DFT results

compound, symmetry, system, theory, remark, result
tetragonal MgHg2CdTe4, "I-42m, No. 121", -, r2SCAN+rVV10, -, average volume per atom 34.3 A^3/atom
ScSb(BO3)2, R-3, -, r2SCAN, -, shear modulus μ 64 GPa; modulus of elasticity 169 GPa
rhombohedral Co3RhO6, "R3, No. 146", "temperature: 300, grain: 20", r2SCAN, -, "κL along the highest-κ direction at room temperature (r2SCAN, BTE) 62.50 W/mK; direction-averaged phonon thermal conductivity of the isotopically pure crystal at room temperature from the Boltzmann transport equation with r2SCAN 59.66 W/mK; four-phonon contribution to the total scattering rate of heat-carrying phonons at room temperature (BTE, r2SCAN) 1.2 %; phonon MFP at 50% of cumulative κL at room temperature from the Boltzmann transport equation with r2SCAN 167.3 nm; r2SCAN-BTE κl ∥ a at room temperature 58.17 W/mK; lattice thermal cond. κ_latt ∥ b (T = 300 K, r2SCAN, Boltzmann eq.) 58.17 W/mK"
tetragonal Hf3Co2Cu2Sb4, "P-4m2, No. 115", -, r2SCAN, -, crystal density 9.59 g/cm3; E_hull (compound itself excluded from the hull) 14 meV per atom; E_coh 4.72 eV/atom
BaSr3Sc2Ga2O10, P1, -, Slack's formula on r2SCAN's elastic constants, -, lattice thermal conductivity at room temperature from the Slack model 6.3 W/mK
monoclinic TbNbO4, -, -, "r2SCAN, quasi-harmonic to first order", -, "r2SCAN-calculated average linear thermal expansivity at room temperature 10.0 ppm/°C; Grüneisen γ (300 K, r²SCAN) 1.69; αV BT (300 K, r²SCAN) 4.29 MPa/K; linear thermal expansion coefficient along the a axis at room temperature (r2SCAN) 18.7 ppm/°C; axial thermal expansivity along b at room temperature from r²SCAN 11.6 ppm/°C; αc (300 K, r²SCAN) -3.9 ppm/°C"
tetragonal Pd2Ga3Ge, "P-4m2, No. 115", -, r2SCAN, -, bulk modulus B 106 GPa
tetragonal Co2BeB2, "P4/mbm, No. 127", -, r2SCAN, the magnetic order is undecided, total magnetic moment per atom 0.36 μB per atom
rhombohedral Zn3BeSi2O8, "R3, No. 146", -, r2SCAN, -, E_f -2.43 eV/atom
rhombohedral Cu4Ti11S24, "R-3, No. 148", -, r2SCAN, -, shear modulus μ 31 GPa; modulus of elasticity 78 GPa
monoclinic TiWO5, "Cm, No. 8", -, r2SCAN+U, -, high-frequency dielectric constant 4.71; min ω_opt(Γ) 95 cm^-1; highest Γ-point phonon frequency including LO–TO splitting 1021 cm^-1; ω_min of the polar optical modes 95 cm^-1; static birefringence 3.47
monoclinic Ga2Te3(010), "Cc, No. 9", -, r2SCAN+rVV10, -, IP 5.09 eV
Cu5Te4, Pmm2, "wavelength: 633, thickness: 10", "r2SCAN, from the optical spectrum", -, Drude plasma energy ħω_p 4.04 eV
Ag2ZnSnO4, P2/m, -, HSE06, -, total magnetic moment per atom 0.00 μB per atom
tetragonal Sc4HfN5, "I4/m, No. 87", -, PBEsol, -, E_f -2.11 eV/atom
CuBO2, I-42d, temperature: 300, r2SCAN+U, -, "largest principal value of the r2SCAN+U BTE lattice thermal conductivity tensor at room temperature 10.31 W/mK; average lattice thermal conductivity of the isotopically pure crystal at room temperature (BTE, r2SCAN+U) 10.07 W/mK; relative weight of four-phonon processes in the scattering of heat-conducting phonons at room temperature (r2SCAN+U Boltzmann transport) 23.2 %; mean free path at which the normalized cumulative κph reaches 0.5 at room temperature in r²SCAN+U BTE calculations 63.2 nm; r2SCAN+U phonon thermal conductivity in the a direction at room temperature from Boltzmann transport theory 9.79 W/mK; κ_lat,b (300 K, BTE, r²SCAN+U) 9.79 W/mK"
cubic Ba2GaNbO6, "Fm-3m, No. 225", -, "r2SCAN with the gap of HSE06, with independent particles", -, optical constant k of the film at 193 nm 1.20; film refractive index at 193 nm 2.13
monoclinic SrSnV2MoO11, "Cc, No. 9", -, r2SCAN, -, average volume per atom 14.6 A^3/atom
tetragonal RhTiSbO6, "P42nm, No. 102", temperature: 300, Boltzmann equation in r2SCAN, -, "directionally averaged lattice thermal conductivity κL at room temperature from the r2SCAN phonon BTE 20.43 W/mK; 300 K lattice thermal conductivity (LTC) in the lowest-κ direction from r2SCAN Boltzmann transport calculations 19.90 W/mK; κph anisotropy ratio (max/min, 300 K, r2SCAN-BTE) 1.08; r2SCAN BTE mode-averaged phonon linewidth normalized by frequency at room temperature 0.97 %; Wigner coherence term as a fraction of the total lattice thermal conductivity at room temperature (r2SCAN, Boltzmann transport) 2.03 %"
monoclinic Ge4Te3Se, "P2/c, No. 13", -, r2SCAN+rVV10, -, E_f -0.05 eV/atom
hexagonal TiTaN2, "P63/mmc, No. 194", -, "r2SCAN+rVV10, from the optical spectrum", -, Drude plasma energy ħω_p 4.42 eV
tetragonal Mg5Ga3(001), "I4/mcm, No. 140", -, r2SCAN, -, γ_surf 0.67 J/m2
hexagonal DyTaB4(0001), "P6/mmm, No. 191", -, r2SCAN, -, γ_surf 2.77 J/m2
tetragonal ReCuAl2(100), "P4/mmm, No. 123", -, r2SCAN, -, γ_surf 2.07 J/m2